Computed values

According to r2SCAN+rVV10, the band of the O-H stretch of hydrogen-bonded OH bonded to Si (one mode per cell) at the reacting site after the step O-SiMe3* + WF6 → O-WF5* + SiMe3F (earlier: SiMe3(NMe2) binds at O-H and loses NMe2 as HNMe2) on α-cristobalite SiO₂(101) with a single-silanol density of 4.9 nm⁻² (cell covering 1.6 square nanometres) (remark: such values missed their lab check in r2SCAN+rVV10; the product may have lower forms; rough for a hydrogen-bonded group) has an anharmonic wavenumber estimated from a Morse potential of 3591 1/cm.